Simulation summary

When P on Si's site in BaSi4O9 [P-6c2] (site 6k at 0.45 0.03 0.25, in the growth that favours it most) is calculated with r2SCAN with HSE06 band edges, the defect formation energy E^f for a mid-gap Fermi level is 0.82 eV.
When H migration by the interstitial mechanism in BN (zinc-blende, charge -1) is calculated with RPA+ on HSE06's orbitals (remark: this method missed its lab check), the ΔE_m for three-dimensional migration is 1.42 eV.
When a CaAsO3(001) slab [P-1] (terminated by O (out of AsO2) over AsO (out of AsO2) and As) is calculated with DFT (r2SCAN), the surface energy is 0.67 J/m².
We ran DFT (r2SCAN) on Mn on Ga's site next to interstitial Li in wurtzite GaN [P63mc] and found that its complex binding energy ((Mn(Ga)–Li(i))^2+ formed from Mn(Ga)^+ + Li(i)^+, > 0 is attractive) is -0.28 eV, its complex binding energy ((Mn(Ga)–Li(i))^+ formed from Mn(Ga)^0 + Li(i)^+, > 0 is attractive) is 0.15 eV and its complex binding energy ((Mn(Ga)–Li(i))^0 formed from Mn(Ga)^- + Li(i)^+, > 0 is attractive) is 0.65 eV.
We ran PBE0 on the Hf–N complex (Hf(Ge)–N(O)) in α-quartz GeO2 [P3121] (remark: the host may rearrange around Hf_Ge–N_O(+2)) and found that its (2+/+) CTL above the VBM is 2.06 eV.
We ran r2SCAN+rVV10 on a Mg4MnTe4Se(110) slab [I-4] (terminated by half a layer of Te over Mn and, on the other side, terminated by half a layer of Te over Mg) and found that its γ_avg is 0.67 J/m², its height of occupied surface states above the valence-band maximum (VBM) is 0.53 eV, its unoccupied surface-state depth (E_c − E_ss) is 0.23 eV and its isotropic part of the mean tensile surface stress is 0.6 N/m.
When an Ir3S8(11-20) slab [R-3] (terminated by S over S and Ir2S2) is calculated with DFT (r2SCAN), the work function is 5.52 eV.
We ran DFT (r2SCAN) on the (001) surface of PuPt2In7 [I4/mmm] (ending in PuIn over 2 In) and found that its work function is 2.82 eV.